r²SCAN predicts that Mn5Fe [P-3m1, trigonal] has a heat of formation of 0.08 eV per atom.
r²SCAN predicts that L12 LuAl3 has a volume of 18.0 Å3/atom.
derived from HSE06, and from the study of doping limits (r2SCAN+rVV10, against HSE06's band edges) predicts that Cu2In2Te3S [C2, monoclinic] has a separation of the n-type and p-type Fermi-level pinning energies of 1.07 eV.
r²SCAN gives VMnCoGa [F-43m, cubic] (spin-unpolarized) a volume of 11.5 Å3/atom.
the RPA on formation and cohesion (on r2SCAN's orbitals) predicts that ReGe2 [C2/m, monoclinic] has a random-phase-approximation (RPA) formation energy of 0.00 eV per atom and a RPA atomization energy per atom of 5.20 eV per atom. In the lab, ReGe2 (phase not stated) shows a formation enthalpy of -8.37 kJ/mol (vapor-tension measurements).
r2SCAN+rVV10 predicts that Sn2P2Se6 [P21/c, monoclinic] has a K_0 of 25 GPa.
BEEF-vdW, on RPBE's structures gives the (-121) surface of ScTi9N9 [P-1] an O adsorption energy (BEEF-vdW) of -2.70 eV.
r2SCAN+rVV10 predicts that Si4TeS3 [Pmn21, orthorhombic] has a magnetization M of 0.00 μ_B/atom.
r²SCAN gives Sc2CoIn [Fm-3m] a volume of 19.4 Å3/atom.
r²SCAN predicts that interstitial S in ScHf3N4 [Pm-3m, cubic] (remark: with one N atom pushed out of its site, with the framework broken) has a binding energy of a single interstitial S atom of -5.66 eV.
r²SCAN gives BiMg2O2(AsO4) [Cmcm, orthorhombic] a magnetization M of 0.00 μ_B/atom.
r²SCAN gives zinc-blende GaP [F-43m] a K_0 of 88 GPa. When it is measured, the bulk modulus is 88.3 GPa.
r2SCANh gives Cu2InAlSe2S2 [P1, triclinic] a computed direct band gap of 1.64 eV, a computed electronic band gap E_g with SOC included of 1.63 eV, a density ρ of 4.78 g/cc and an energy above the convex hull of competing phases of 41 meV/atom.
r2SCAN+rVV10 predicts that CsSrAsTe3 [P21/c, monoclinic] has a density ρ of 4.90 g/cc, an energy above the convex hull of competing phases of 44 meV/atom and a cohesive energy of 3.23 eV per atom.
r²SCAN gives Sm3Ga5O12 garnet a self-trapped hole level depth of 1.77 eV and a self-trapping energy E_ST of a hole of 0.535 eV.
r2SCAN+rVV10 predicts that famatinite-type Cu3SbSe4 (element: Sb) has a span of antimony-121 isomer shifts δ over all sites of 0.00 mm/s and a ¹²¹Sb quadrupole coupling constant of 0.19 mm/s.
r²SCAN predicts that Fe3CoB4 [Pm] has a density ρ of 7.03 g/cc, an energy above the convex hull of competing phases of 30 meV/atom, a cohesive energy of 5.66 eV per atom and a density of states at the Fermi energy of 0.41 per eV per atom.
r2SCAN, against HSE06's band edges gives La on the Zr site in Zr3N4 [Pnma, orthorhombic] a donor ionisation energy (E_C − E_D) of 1.97 eV, an acceptor charge transition level referenced to the VBM of 0.01 eV and a depth of the defect's deepest level from the nearer band edge of 0.01 eV.
r2SCAN, against HSE06's band edges gives Cu on the Mg site in periclase (MgO) a donor ionisation energy (E_C − E_D) of 4.63 eV, an acceptor charge transition level referenced to the VBM of 3.87 eV and a depth of the defect's deepest level from the nearer band edge of 2.67 eV.
r²SCAN gives perovskite CaPbO3(010) surface a γ_surf of 1.06 J/m².
r²SCAN gives TbNi2B2C(114) surface [I4/mmm, tetragonal] (spin-unpolarized) a workfunction of 4.03 eV.
r²SCAN gives the (10-12) surface of CaAgP [P63/mmc] a γ_surf of 0.83 J/m².
HSE predicts that La8GaAl7O24 [R-3, rhombohedral] has a computed E_g of 5.57 eV.
RPBE gives In3Sn(11-1) surface [C2/m, monoclinic] a γ_surf of 0.24 J/m².